Compound; Space group; Case; Method; Mean screening shift of O 1s [eV]
wolframite-type TaScO₄; -; element: O; r2SCAN meta-GGA; 1.54
Al₂Y₄O₉; P2₁/c, #14; element: O; r2SCAN meta-GGA; 2.07
SnGe₃O₈; P3₂21, #154; element: O; r2SCAN meta-GGA; 2.21